amorphous HfO2 with 6.7 OH per nm², surface Hf atom (bonded to 6 O, and to O of the adsorbate; 3.2 Å below the adsorbate-free surface's top heavy atom) beside intact adsorbed acetylacetone (enol), coverage 0.84 per nm² by r2SCAN+rVV10 (remark: one small patch, and a learned potential made the glass) => min. Hf-O bond distance 2.01 angstrom, maximum Hf–O bond length 2.29 angstrom, hafnium–oxygen bond distance to the adsorbate 2.37 angstrom